DFT results

We ran r2SCAN+rVV10 on NaHSO4·H2O (space group No. 9) and found that its self-trapped hole level depth is 3.53 eV and its self-trapping energy for holes is 1.54 eV.

When Fe6NaGe6 (space group No. 71) is calculated with r²SCAN, the enthalpy of formation is -0.05 eV per atom.

We ran rev-vdW-DF2 on ordered Bi2Te2.5S0.5 (space group No. 166) and found that its volume per atom is 33.3 Å³ per atom.

We ran r2SCAN+U+rVV10 on Bi3Ni4ScO12 (space group P1) and found that its highest magnetic moment on any atom is 1.65 μB, its saturation magnetization is 0.00 T and its lowest energy among non-FM spin configurations, referenced to FM is -59 meV per magnetic atom.

When GaHf4N2 (space group No. 63) is calculated with PBEsol, the volume per atom is 14.7 Å³ per atom.

When Al4PdRu3(001) (space group No. 47) is calculated with the study of adsorption in HSE06+D4 (starting from r2SCAN's structures), the adsorption energy of hydrogen from HSE06 with the D4 dispersion correction is -1.01 eV, the CO adsorption energy (HSE06+D4) is -2.61 eV and the E_ads(H) − E_ads(CO) (HSE06+D4) is 1.60 eV.

We ran HSE06 on CdAg2S2 (space group No. 14) and found that its theoretical Eg is 1.00 eV.

We ran HSE06 with spin-orbit coupling where it matters, at 300 K on TiBa2Si2O8 (space group No. 100) and found that its HSE06 electron DOS mass is 6.89 m_0.

When AgAsSe2 (space group No. 166) is calculated with r²SCAN, the compression modulus is 71 GPa.

When Zn15RuO12S4 (space group Cm) is calculated with r²SCAN, the enthalpy of formation is -1.29 eV per atom.

When Ag2KSbS4 (space group No. 121) is calculated with r²SCAN, the ρ_calc is 4.13 g/cm^3, the decomposition energy ΔEd (compound minus competing phases) is -1 meV per atom and the E_coh is 3.11 eV per atom.

When AlCdSbTe (space group No. 31) is calculated with r2SCAN+rVV10, the volume per atom is 31.6 Å³ per atom.

We ran r²SCAN on Rh3Y (space group No. 194) and found that its compression modulus is 181 GPa.

We ran r²SCAN on Rh4SrGe6(112) (space group No. 121) (remark: on the SrGe side of (112), with the saddle 0.38 eV below the gas) and found that its dissociative adsorption barrier of gas-phase H2O (r2SCAN) is 0.00 eV.

When Zn3N2 (space group Ia-3) is calculated with r²SCAN, the enthalpy of formation is -0.03 eV per atom. As measured, it has a formation enthalpy of -5.4 kcal/mol (298.15 K).

When Dy2InTe (space group P4/mmm) is calculated with r²SCAN, the ρ_calc is 8.68 g/cm^3, the decomposition energy ΔEd (compound minus competing phases) is 239 meV per atom and the Fermi-level density of states is 0.60 per eV per atom.